DFT results

YMnFe2Al9 (C2/m) was studied in GGA-PBE, where its magnetic moment per atom equals 0.3 μB/atom.
Zr2Fe12P7 (#174) was studied in GGA-PBE, where its magnetic moment per atom equals 0.1 μB/atom.
Nb2Co2CuAg (#51) was studied in WC, where its magnetic moment per atom equals 0.2 μB/atom.
Within GGA-PBEsol, Li2MnF4 (#65) is found to have a magnetic moment per atom of 0.7 μB/atom.
Within PW91, KNaNiF4 (#107) (+1% uniaxial strain parallel to [110]) is found to have a magnetic moment per atom of 0.3 μB/atom.
Eu2OsGa6Al2 (#123) was studied in PBE+U, where its magnetic moment per atom equals 0.0 μB/atom.
Li2Mn2Si2O7 (Ama2) was studied in PBE+U, where its magnetic moment per atom equals 0.0 μB/atom.
Within GGA-PBEsol, Co2Cu3 (#166) (+3% biaxial strain parallel to (0001), zero out-of-plane strain) is found to have a magnetic moment per atom of 0.6 μB/atom.
Na8VBi4 (#227) was studied in GGA-PBE, where its magnetic moment per atom equals 0.1 μB/atom.
Within LDA, CrN (I4/mmm) (-0.5% biaxial strain in the (001) plane) is found to have a magnetic moment per atom of 0.0 μB/atom.
TiCrCo4 (F-43m) was studied in PW91, where its magnetic moment per atom equals 1.3 μB/atom.
Within PBE+U, LaFeTlO4 (#67) is found to have a magnetic moment per atom of 0.0 μB/atom.